hydrogen interstitial defect in a-In-Sn-O, In/Sn = 9/1, E_F − E_CBM = 0, Δμ = 0 with respect to ½H₂ by HSE06 (remark: a learned potential made the glass; not checked against measurements) => SD of E_form over sites (charge state +1) 0.16 eV, standard deviation of the formation energy over sites in charge state -1 (only hydride configurations counted for charge -1) 0.29 eV
an O vacancy in amorphous In-Sn-Zn oxide (In:Sn:Zn = 4:1:1), Fermi level at the conduction band minimum, against ½O2 by HSE06 (relaxed in HSE06) (remark: a learned potential made the glass; not checked against measurements; some of its traps are shallow in r2SCAN, and may ionise in a larger cell; at some sites another trap is over 1 eV lower) => SD of E_form over sites (charge state 0) 0.56 eV
O vacancy capturing one H in amorphous In-Ta-O (In:Ta = 5:1), Fermi level at the CB minimum, reservoirs ½O₂ and ½H₂ by HSE06 (relaxed in HSE06) (remark: a learned potential made the glass; not checked against measurements; single trapped electrons weren't searched, and may be lower in hybrids; at some sites another trap is over 1 eV lower) => SD of E_form over sites (charge state -1) 0.64 eV
missing oxygen atom in amorphous In-W-Zn oxide with In, W and Zn in the atomic ratio 3:1:2, E_F − E_CBM = 0, Δμ = 0 with respect to ½O₂ by DD-PBE0 (remark: a learned potential made the glass; not checked against measurements; single trapped electrons weren't searched, and may be lower in hybrids; some of its traps are shallow in r2SCAN, and may ionise in a larger cell; at some sites another trap is over 1 eV lower) => SD of E_form over sites (charge state 0) 0.46 eV
interstitial hydrogen in amorphous indium gallium magnesium oxide (In:Ga:Mg = 1:1:1), E_F − E_CBM = 0, Δμ = 0 with respect to ½H₂ by DD-PBE0 (remark: a learned potential made the glass; not checked against measurements; some of its traps are shallow in r2SCAN, and may ionise in a larger cell) => SD of E_form over sites (charge state -1) 0.41 eV
O vacancy capturing one H in amorphous In-Si-O (In:Si = 5:1), Fermi level at the CB minimum, reservoirs ½O₂ and ½H₂ by HSE06 (relaxed in HSE06) (remark: a learned potential made the glass; not checked against measurements) => SD of E_form over sites (charge state +1) 0.41 eV
missing oxygen atom in amorphous In-Hf-Zn oxide with In, Hf and Zn in the atomic ratio 3:1:2, E_F − E_CBM = 0, Δμ = 0 with respect to ½O₂ by DD-PBE0 (remark: a learned potential made the glass; not checked against measurements; some of its traps are shallow in r2SCAN, and may ionise in a larger cell; at some sites another trap is over 1 eV lower) => SD of E_form over sites (charge state 0) 0.73 eV
O-vacancy–H complex, i.e. one H sitting in V_O, in a-In₂O₃ (150 atoms per supercell), Fermi level at the CB minimum, reservoirs ½O₂ and ½H₂ by HISS (remark: a learned potential made the glass; not checked against measurements) => SD of E_form over sites (charge state +1) 0.28 eV
interstitial hydrogen in amorphous indium silicon zinc oxide (In:Si:Zn = 3:1:2), E_F − E_CBM = 0, Δμ = 0 with respect to ½H₂ by HSE06 (remark: a learned potential made the glass; not checked against measurements; some of its traps are shallow in r2SCAN, and may ionise in a larger cell) => SD of E_form over sites (charge state -1) 0.46 eV
missing oxygen atom in amorphous In-Sn-Zn oxide with In, Sn and Zn in the atomic ratio 3:1:2, E_F − E_CBM = 0, Δμ = 0 with respect to ½O₂ by HISS (remark: a learned potential made the glass; not checked against measurements) => SD of E_form over sites (charge state +2) 0.59 eV
an O vacancy in amorphous In-Si oxide (In:Si = 14:1), Fermi level at the conduction band minimum, against ½O2 by HSE06 (remark: a learned potential made the glass; not checked against measurements; some of its traps are shallow in r2SCAN, and may ionise in a larger cell) => SD of E_form over sites (charge state 0) 0.65 eV